Computed values

crystal; symmetry; case; theory; remark; result
Mo2SSe2Te; -; atomically thin sheet; HISS; doubtful; VBM depth below vacuum 5.48 eV
BaAgAl3 intermetallic; I4mm, tetragonal; neutral barium-site vacancy, 25 atoms per supercell; WC; -; mean density of states in a window of roughly ±0.4 eV centred on EF 0.466 states/eV per atom
calcium platinum aluminum silicide (CaPt2AlSi); P4/nmm, tetragonal; -; optB88-vdW; -; theoretical band gap 0.00 eV
vanadium telluride (VTe4); Cccm, orthorhombic; neutral vanadium-site vacancy, V-rich case, periodic cell with 30 atoms; SevenNet-0 (machine-learned potential); -; energy of formation 1.10 eV